MVS gives a substitutional vanadium impurity at the titanium site in TiAl₂ intermetallic (P6₃/mmc) (1 in 12) a density of states N(E) averaged over approximately EF ± 0.4 eV of 0.431 states/eV per atom.
SOGGA gives hafnium zirconium gallium oxide (HfZr₅Ga₂O₂) (Amm2) a density of states N(E) averaged over approximately EF ± 0.4 eV of 0.553 states/eV per atom and an energy of mixing ΔE_mix (reference states: Zr₃GaO and Hf₃GaO, both in space group Cmcm) of -1.113 meV atom⁻¹.
DFT-HSE06 predicts that a neutral platinum monovacancy (next to 2 Hf and 10 Pt) in HfPt₈ intermetallic (I4/mmm) (27-atom cell) has a density of states N(E) averaged over approximately EF ± 0.4 eV of 0.620 states/eV per atom.
r2SCAN+D3(BJ)-ATM gives a substitutional lanthanum impurity at the barium site in barium tungsten indium oxide (Ba₂WInO₆) (Fm3̄m) (1 in 8) (remark: doubtful: the average over energy may be far from the value at the Fermi level itself, and can even change the other way) a density of states N(E) averaged over approximately EF ± 0.4 eV of 0.592 states/eV per atom.
r2SCAN+SOC gives Ta₅W₃ intermetallic (P4/mmm) a density of states N(E) averaged over approximately EF ± 0.4 eV of 0.897 states/eV per atom.
HISS gives a neutral tin antisite on the nickel site in nickel indium tin selenide (Ni₃InSnSe₂) (R3̄m) (28-atom cell) a density of states N(E) averaged over approximately EF ± 0.4 eV of 0.285 states/eV per atom.
DFT-r2SCAN predicts that a substitutional bromine impurity at the carbon site in nickel carbide (Ni₃C) (R3̄c) (1 in 8) has a density of states N(E) averaged over approximately EF ± 0.4 eV of 0.604 states/eV per atom.
rVV10 gives a substitutional chlorine impurity at the selenium site (site 4 of 6) in ordered PtSe₁.₂Te₀.₈ (P3m1) (1 in 18) a density of states N(E) averaged over approximately EF ± 0.4 eV of 0.373 states/eV per atom.
optPBE-vdW gives Li₃LaAg₄ intermetallic (C2/m) a density of states N(E) averaged over approximately EF ± 0.4 eV of 0.443 states/eV per atom.
DFT-HSE06 predicts that a neutral strontium antisite on the zinc site in strontium iridium zinc oxide (SrIrZnO₅) (C2/c) (32-atom cell) has a density of states N(E) averaged over approximately EF ± 0.4 eV of 0.005 states/eV per atom, a net spin magnetization integrated over the cell of 12 μB and a maximum site-projected spin moment of 1.337 μB.
DFT-HSE06 gives HfZr5Al6 (Imm2) (close pair) a density of states N(E) averaged over approximately EF ± 0.4 eV of 0.517 states/eV per atom.
DFT-HSE06 predicts that L12 FePt3 (Pm-3m) (remark: not the ground state) has a density of states N(E) averaged over approximately EF ± 0.4 eV of 0.365 states/eV per atom, a spin polarization around the Fermi energy of -20.78 % and a maximum site-projected spin moment of 3.826 μB. In the lab, FePt3 (Pm-3m) shows an ordered moment of 3.3 μB (Cu3Au type, for Fe, 0 K, saturation moment).